reduced-density amorphous InGaZnO4 (ρ = 5.53 g cm⁻³), Zn atom (bonded to 4 O at 1.88 to 2.05 Å), defect-free, quenched sample 8 by r²SCAN with semicore states (remark: such values missed their lab check; a learned potential made the glass) -> C_Q (e²qQ/h) of ⁶⁷Zn 23.9 MHz
amorphous SiO2, one Kr atom, at one cell's bottleneck, in a ring of 7 Si and 7 O atoms, centred 2.11 Å from the nearest atom of the undisturbed glass, closest contact Kr to O 2.77 Å by r²SCAN on r²SCAN+rVV10 geometries (remark: not checked against measurements; a learned potential made the glass) -> percolation barrier for permeation through the glass, measured from the free gas 1.75 eV, percolation barrier for diffusion through the glass, measured from the deepest site 1.74 eV